Simulation summary

1. MgAg2GaF7 weberite, Cl_F defect (next to 1 Ga), 1 in 28: r²SCAN substitution energy 1.7 eV
2. 4H-Ag in P6_3/mmc, Lu_Ag defect (site 2 of 2), 1 in 36: HSE06 (remark: doubtful) substitution energy -0.8 eV
3. Ti3NbN in R-3m, V substituting for Nb, 1 in 7: r2SCAN+SOC substitution energy 0.2 eV
4. Y2ZnSn in P-1, In_Sn defect, 1 in 8: LDA (remark: doubtful: it includes the strain energy of another functional's geometry) substitution energy 0.8 eV
5. YPd6Sb4 in P-6m2, P_Sb defect (6-fold site), 1 in 12: LDA (remark: doubtful: it includes the strain energy of another functional's geometry) substitution energy -0.4 eV
6. Nb6RuAu in Pm-3, Cu substituting for Ru, 1 in 4: MACE-MPA-0 (machine-learned potential) substitution energy 1.1 eV
7. SnGeSi4 in P3m1, Mg_Sn defect (next to 1 Ge and 3 Si), 1 in 6: GGA-PBEsol substitution energy 1.0 eV
8. W in Pm-3n, Ca substituting for W (12-fold site), 1 in 32: TPSS (remark: doubtful: it includes the strain energy of another functional's geometry) substitution energy 4.9 eV